Computed values

Task: estimate the RPBE//r²SCAN+rVV10 result for the reaction N-InMe(NH2)* + NH3 → N-In(NH2)2* + CH4 (co-reactant's ligand exchange; following N-H* + InMe3 → N-InMe2* + CH4 and then N-InMe2* + NH3 → N-InMe(NH2)* + CH4; the grafted In is bonded to one N and two NH2 of the surface) on β-Si$_3$N$_4$(0001) surface with 6.0 NH$_2$/nm² and 6.0 NH/nm² (lateral cell size 1.50 nm²) (remark: r2SCAN+rVV10 missed its lab check on barriers).
Answer: activation barrier (from the adsorbed state) 1.65 eV, transition-state energy (relative to the separated reactants) 1.56 eV and reverse barrier (from the adsorbed products) 1.96 eV

Task: estimate the PBEsol on HSE06 geometries result for C on Si's site (charge 0; 6.8 Å into the 4H-SiC from the interface; nearest its centre are C at 0.0 Å, C at 1.6 Å and C at 1.6 Å) in a stack of 4H-SiC(11$\bar{2}$0) surface covered with nitrided SiO$_2$ (remark: atoms' shifts narrowly missed their lab check; one small model of the interface).
Answer: initial-state C 1s binding-energy shift caused by the defect (mean over 2 atoms 1.6 Å from the defect's centre) 0.75 eV, initial-state C 1s binding-energy shift caused by the defect (mean over 2 atoms 1.7 Å from the defect's centre) 0.73 eV and initial-state Si 2p binding-energy shift caused by the defect (mean over 12 atoms 3.0 Å from the defect's centre) 0.00 eV